Calculated properties

The (110) surface of Ag1 Cu2 Zn3 (P4/mmm, no. 123) (slab thickness = 6.0 Å) was studied in r2SCAN (remark: doubtful), where its density of states within about 0.2 eV of the Fermi level equals 0.311 states/eV per atom.

Within LDA (VWN)+SOC, Cl2 Lu2 Sn1 (P-3m1, no. 164) is found to have a density of states within about 0.2 eV of the Fermi level of 0.222 states/eV per atom.

Within optB86b-vdW, the (001) surface of SrPd5Bi2 (Immm) (11.5 Å film) is found to have a density of states within about 0.2 eV of the Fermi level of 0.740 states/eV per atom.

Within HSE06, a (11-20)-oriented film of Ag1 Ni1 Pt2 (roughly 8 Å in thickness, outermost Ag sites occupied by Au) is found to have a density of states within about 0.2 eV of the Fermi level of 0.290 states/eV per atom, a spin polarisation near the Fermi level of -23.70 % and a largest spin moment on one atom of 1.448 μB.

A (001)-oriented film of Ag6 Au3 In2 (roughly 10 angstroms thick, using the ordered phase's crystallographic axes, outermost silver atoms replaced by cobalt) was studied in PBEsol, where its density of states within about 0.2 eV of the Fermi level equals 0.806 states/eV per atom, its spin polarisation near the Fermi level equals -61.45 % and its largest spin moment on one atom equals 1.497 μB.

A (10-10) film of CoPd (about 9 Å thick ({211} on the underlying cubic axes)) was studied in HSE06, where its density of states within about 0.2 eV of the Fermi level equals 0.361 states/eV per atom, its spin polarisation near the Fermi level equals -39.58 % and its largest spin moment on one atom equals 2.277 μB.

La1 N1 Ru2 Si2 (I4/mmm, no. 139) was studied in SCAN+rVV10, where its density of states within about 0.2 eV of the Fermi level equals 0.246 states/eV per atom.

The (110) surface of Ag1 Au2 Zn1 (P4/mmm, no. 123) (slab thickness = 8.5 Å) was studied in SCAN+rVV10, where its density of states within about 0.2 eV of the Fermi level equals 0.251 states/eV per atom.